DFT results

a-InGaZnO4 obtained at a quenching rate of 3 K ps⁻¹, O atom (neighbours Ga at 1.82 Å (which has 4 O), Zn at 1.91 Å (4 O), Ga at 1.92 Å (4 O); 2.49 Å from the defect) at interstitial H (charge -1; as H on metal; nearest metals Zn at 1.7 Å, Ga at 1.8 Å, Ga at 3.0 Å, Zn at 3.3 Å and Ga at 3.3 Å)
functional: DFT-r2SCAN
remark: such values missed their lab check; a learned potential made the glass; usually not the lowest form at this charge; includes a lasting rearrangement of the glass
¹⁷O quadrupole coupling constant (C_Q): 5.78 MHz
EFG asymmetry parameter η: 0.59